Computed values

Task: estimate the optB88-vdW//r²SCAN+rVV10 result for the reaction O-H* + HfCl4 → O-HfCl3* + HCl at a full inhibitor layer of benzoic acid (bound by PhCOOH + OH* → C7H5O2* + H2O; 5.0 per nm²), less one molecule per cell, on amorphous HfO2 with 6.7 OH per nm² (1.19 nm² cell) (remark: not checked against measurements; a surface atom is drawn up, over an unknown barrier; one patch of a glass that a learned potential made; the inhibitors move aside, over an unknown barrier).
Answer: reaction energy from the separated reactants to the separated products 0.32 eV

Q: What does transition-state theory on rev-vdW-DF2//r²SCAN+rVV10 give for (cyclopentadienyl)tris(dimethylamido)hafnium adsorbed on a full inhibitor layer of (dimethylamino)dimethyl(octyl)silane (bound by SiMe2(nOct)(NMe2) → SiC12H28N* + ½ H2; 1.9 per nm²), less one molecule per cell, on bare Ru(0001) (1.57 nm² cell, gas at 10 Pa) (remark: not checked against measurements; a better pose may have been missed; the inhibitors move aside, over an unknown barrier; the reference layer relaxed to a lower form; with estimated vibrations)?
A: The common logarithm of the fraction of sites occupied by the intact molecule at equilibrium at 250 °C, disregarding reactions is -4.3.